First-principles data

Q: What does LDA give for a neutral B vacancy in WB (C2/c) (32-atom cell)?
A: The mean density of states in a window of roughly ±0.4 eV centred on E_F is 0.315 states/eV per atom.

Task: estimate the PBE result for the neutral H interstitial in Ni2B (I4/mcm, tetragonal) (24-atom cell).
Answer: mean density of states in a window of roughly ±0.4 eV centred on E_F 0.569 states/eV per atom

Q: What does r2SCAN give for Sn2Re2AsS7 (Cm, monoclinic) (far pair)?
A: The mean density of states in a window of roughly ±0.4 eV centred on E_F is 0.244 states/eV per atom.

Task: estimate the PBEsol result for a neutral Y vacancy defect (3-fold site) in Y2Sc2Si3 (P-6m2, hexagonal) (28-atom cell).
Answer: mean density of states in a window of roughly ±0.4 eV centred on E_F 0.599 states/eV per atom

Task: estimate the PBE result for a Fe substitutional on Cu in Au2Cu (P-3m1, trigonal) (1 in 9).
Answer: mean density of states in a window of roughly ±0.4 eV centred on E_F 0.379 states/eV per atom, spin polarisation near the Fermi level -22.80 %, net spin magnetization integrated over the cell 3.228 Bohr magnetons and highest spin moment of any atom 3.062 Bohr magnetons

Q: What does PBE give for HfTi4S3Se7 (P3m1)?
A: The mean density of states in a window of roughly ±0.4 eV centred on E_F is 0.258 states/eV per atom.

Q: What does optB86b-vdW give for a neutral Te vacancy defect (next to 3 W) in TaW3S6Te2 (P3m1, trigonal) (36-atom cell) (remark: doubtful)?
A: The mean density of states in a window of roughly ±0.4 eV centred on E_F is 0.269 states/eV per atom.

Task: estimate the PBEsol result for a neutral Rb vacancy defect (14-fold site) in Rb2K3Ba3 (Pmma, orthorhombic) (32-atom cell).
Answer: mean density of states in a window of roughly ±0.4 eV centred on E_F 1.224 states/eV per atom

Task: estimate the PBE+D3 result for a neutral Ga interstitial in InGa2AlSe6 (R3) (30-atom cell).
Answer: mean density of states in a window of roughly ±0.4 eV centred on E_F 0.131 states/eV per atom

Task: estimate the r2SCAN result for a neutral N vacancy defect in TiMoN2 (P-6m2, hexagonal) (36-atom cell).
Answer: mean density of states in a window of roughly ±0.4 eV centred on E_F 0.366 states/eV per atom

Task: estimate the PW91 result for a Mo substitutional on Bi (site 2 of 4) in Bi2Se (P-3m1, trigonal) (12.5% Mo) (remark: doubtful).
Answer: mean density of states in a window of roughly ±0.4 eV centred on E_F 0.396 states/eV per atom, net spin magnetization integrated over the cell 2.573 Bohr magnetons and highest spin moment of any atom 2.214 Bohr magnetons

Q: What does PBEsol give for epsilon-TiO (remark: doubtful)?
A: The mean density of states in a window of roughly ±0.4 eV centred on E_F is 0.187 states/eV per atom.

Task: estimate the LDA result for L12 AgAu3 (Pm-3m).
Answer: mean density of states in a window of roughly ±0.4 eV centred on E_F 0.288 states/eV per atom

Task: estimate the PBE result for ordered Hf0.75Zr0.25Ge0.5Si1.5 (C2, monoclinic).
Answer: mean density of states in a window of roughly ±0.4 eV centred on E_F 0.314 states/eV per atom

Task: estimate the PBEsol result for YV6Sn6 (P6/mmm).
Answer: mean density of states in a window of roughly ±0.4 eV centred on E_F 0.673 states/eV per atom

Task: estimate the r2SCAN result for SnWTe4 (P-6m2, hexagonal).
Answer: mean density of states in a window of roughly ±0.4 eV centred on E_F 0.369 states/eV per atom

Task: estimate the PBEsol result for Ru5Pt (Pmmn, orthorhombic).
Answer: mean density of states in a window of roughly ±0.4 eV centred on E_F 0.925 states/eV per atom

Task: estimate the PBE+D3(BJ) result for a P substitutional on Se (site 1 of 2) in ordered TiS0.5SeTe0.5 (P-3m1, trigonal) (25% P) (remark: doubtful).
Answer: mean density of states in a window of roughly ±0.4 eV centred on E_F 0.646 states/eV per atom

Q: What does PBE give for a neutral N vacancy defect (site 3 of 3) in HfZrTiN3 (Imm2, orthorhombic) (30-atom cell)?
A: The mean density of states in a window of roughly ±0.4 eV centred on E_F is 0.399 states/eV per atom.

Q: What does PBE give for D022 TaAl3?
A: The mean density of states in a window of roughly ±0.4 eV centred on E_F is 0.193 states/eV per atom.

Q: What does LDA give for an Al substitutional on Si (next to 4 Si) in ordered Si0.5Ge0.375Sn0.125 (P3m1, trigonal) (25% Al)?
A: The mean density of states in a window of roughly ±0.4 eV centred on E_F is 0.234 states/eV per atom.

Task: estimate the PBEsol result for a neutral O vacancy defect (next to 2 Ir and 1 W) in WIrO4 (Cmmm, orthorhombic) (24-atom cell).
Answer: mean density of states in a window of roughly ±0.4 eV centred on E_F 0.347 states/eV per atom

Q: What does r²SCAN+rVV10 give for neutral antisite Ta on the Ti sublattice in Ta2WTiSi4 (Pmm2, orthorhombic) (32-atom cell)?
A: The mean density of states in a window of roughly ±0.4 eV centred on E_F is 0.419 states/eV per atom.

Task: estimate the r2SCAN result for Ni2Au2In3Sn3 (P3m1).
Answer: mean density of states in a window of roughly ±0.4 eV centred on E_F 0.322 states/eV per atom

Q: What does LDA give for MgCu2O3 (Pmmn)?
A: The mean density of states in a window of roughly ±0.4 eV centred on E_F is 0.346 states/eV per atom.

Task: estimate the optB88-vdW result for TiHfCN (Pm, monoclinic).
Answer: mean density of states in a window of roughly ±0.4 eV centred on E_F 0.308 states/eV per atom

Task: estimate the r2SCAN result for NbMoS3Se (P3m1, trigonal).
Answer: mean density of states in a window of roughly ±0.4 eV centred on E_F 0.348 states/eV per atom

Task: estimate the r2SCAN result for neutral antisite Ga on the In sublattice in ordered In0.5Ga0.5Se (P4/mmm, tetragonal) (32-atom cell).
Answer: mean density of states in a window of roughly ±0.4 eV centred on E_F 0.367 states/eV per atom

Q: What does LDA+SOC give for SrAu5 (P6/mmm)?
A: The mean density of states in a window of roughly ±0.4 eV centred on E_F is 0.356 states/eV per atom.

Task: estimate the revTPSS result for a Zn substitutional on Al in Cr2AlB2 (Cmmm, orthorhombic) (1 in 5).
Answer: mean density of states in a window of roughly ±0.4 eV centred on E_F 0.593 states/eV per atom

Q: What does LDA give for a Hf substitutional on Nb in ordered Ta0.5Nb0.5C (R-3m, rhombohedral) (1 in 7)?
A: The mean density of states in a window of roughly ±0.4 eV centred on E_F is 0.319 states/eV per atom.

Task: estimate the PW91 result for a neutral Hf vacancy defect in rocksalt HfN (32-atom cell).
Answer: mean density of states in a window of roughly ±0.4 eV centred on E_F 0.285 states/eV per atom